DD-RSH-CAM gives Cl2 I2 Pb1 Tl2 (Cm) a computed energy band gap of 3.50 eV.
TASK predicts that Ag1 Br6 Na1 Pt1 (P312) has a computed energy band gap of 1.19 eV.
SevenNet-0 (machine-learned potential) predicts that Pt1 Rh2 W3 (P4/mmm) (remark: without LO-TO splitting) has a highest optical phonon frequency at Γ of 221 1/cm.
PBEsol gives Ni1 Sn2 (R-3m) (with the lattice vectors of AuSn₂) a N(E) within ~0.2 eV of EF of 0.539 states/eV per atom.
r²SCAN+rVV10 predicts that Al1 Ge1 Mo6 (Pm-3) has a N(E) within ~0.2 eV of EF of 0.456 states/eV per atom.
PET-MAD-S 1.6 (machine-learned potential) predicts that ordered Ge₀.₈Sn₀.₂S₀.₂Se₀.₈ (R3m) has a cell volume per atom of 24.3 A^3/atom.
r²SCAN predicts that ordered In₀.₂₅Al₀.₇₅Sb₀.₂₅As₀.₇₅ (Pm) (with the lattice vectors of InGa₃SbAs₃) has an average nearest-neighbor distance ⟨dNN⟩ of 2.498 Å and a mean bond length between the Al site and its 4 nearest neighbours of 2.527 Å.
PBEsol gives Ge2 Mo1 Si2 Ti1 (Amm2) (-2% axial strain in the [001] direction) a cell volume per atom of 14.2 A^3/atom.